DFT results

Formula & Space group & Method & Result \\
\hline
C12H14Cl4N2Pt & P-1 & r2SCAN+rVV10 & electron density of states mass 3.5 m_e; effective density of conduction states at 300 K 1.7e+20 per cm³; distance to the next conduction band 0.18 eV; hole mass 37 m_e; hole density of states mass 21 m_e; effective density of valence states at 300 K 2.4e+21 per cm³ \\
calcium gallium aluminum germanide (Ca$_{3}$GaAlGe$_{2}$) & Imm2, no. 44 & r2SCAN & nearest neighbours (Ga–Al) 2.45 Å; nearest neighbours (Al–Ge) 2.50 Å; nearest neighbours (Ga–Ge) 2.50 Å; nearest neighbours (Ca–Ge) 3.11 Å; nearest neighbours (Ca–Ga) 3.13 Å \\
Zn2CdPBr3 & Pm, monoclinic & r2SCAN+rVV10 & elastic constant (C44) 14.8 GPa; elastic constant (C55) 4.6 GPa; elastic constant (C66) 11.3 GPa; elastic constant (C15) -0.8 GPa; elastic constant (C25) -1.0 GPa; elastic constant (C35) -0.4 GPa \\
Sr2MgPd2 & Fdd2 & r2SCAN & colour CIELAB (L*) 81; colour CIELAB (a*) 0.00; colour CIELAB (b*) 20; colour CIELAB (C*) 20 \\
UCsOSe$_{2}$ & P2$_{1}$/m, no. 11 & r2SCAN+rVV10 shifted to the HSE06 gap & refractive index at long wavelengths 2.12; electronic permittivity 4.51; refractive index at 589 nm 2.23; birefringence at long wavelengths 0.275; birefringence at 589 nm 0.359; onset of direct absorption at 1 per μm 2.79 eV \\
Ba-Mg-In-Ga compound BaMg$_{2}$In$_{4}$Ga & R-3m, no. 166 & r2SCAN & interband ε2 (0.5 eV) 115; interband ε2 (0.75 eV) 80; interband ε2 (1 eV) 39; interband ε2 (1.25 eV) 32; interband ε2 (1.5 eV) 32; interband ε2 (2 eV) 24 \\
Ba-Ir-Ag-Au compound Ba$_{8}$IrAgAu$_{2}$ & P2/m, no. 10 & r2SCAN & computed band gap 0.00 eV \\
Sc-Ta-Rh compound Sc$_{2}$TaRh$_{3}$ & Cmmm, no. 65 & r2SCAN & plasma frequency 5.08 eV; rms Fermi velocity 4.75 ×10⁵ m/s; resistivity times mean free path 9.55 ×10⁻¹⁶ Ω m²; lowest plasma frequency 4.24 eV; highest plasma frequency 5.93 eV; resistivity times mean free path along best axis 7.00 ×10⁻¹⁶ Ω m² \\
barium manganese chromium oxide (BaMn$_{3}$Cr$_{4}$O$_{12}$) & Im-3, no. 204 & r2SCAN+U & shear modulus 96.4 GPa; Young's modulus 251 GPa; Poisson ratio 0.30; density 5.68 g/cm³; hydrostatic bulk modulus 211 GPa; universal anisotropy index 0.05 \\
thallium chromium bromide (Tl$_{5}$CrBr$_{8}$) & Cmmm, no. 65 & r2SCAN+U+rVV10 & sizes of spin moments (with spin-orbit coupling, Cr) 2.90 μB \\
TaNiIrGa & I-4m2 & r2SCAN & colour CIELAB (L*) 80; colour CIELAB (a*) -1; colour CIELAB (b*) 5; colour CIELAB (C*) 5 \\
neptunium iridium phosphide (NpIr$_{2}$P$_{2}$) & P4/nmm, no. 129 & r2SCAN & plasma frequency 1.93 eV; rms Fermi velocity 2.81 ×10⁵ m/s; resistivity times mean free path 41.1 ×10⁻¹⁶ Ω m²; lowest plasma frequency 1.62 eV; highest plasma frequency 2.07 eV; resistivity times mean free path along best axis 35.7 ×10⁻¹⁶ Ω m² \\